First-principles data

## Pb2SeTe in Pmm2
DFT-HSE06 results
remark: without LO-TO splitting
highest-frequency Γ mode without LO–TO splitting: 94 1/cm

## Xe in P6$_{3}$/mmc
DFT (LDA) results
remark: without LO-TO splitting
highest-frequency Γ mode without LO–TO splitting: 52 1/cm

## CuInSiS$_{4}$ in I$\bar{4}$, (001) biaxial strain, ε = -0.5%
DFT-r2SCAN results
remark: without LO-TO splitting
highest-frequency Γ mode without LO–TO splitting: 520 1/cm

## GaAl3PSb3 in Pm
DFT-r2SCAN results
remark: without LO-TO splitting
highest-frequency Γ mode without LO–TO splitting: 393 1/cm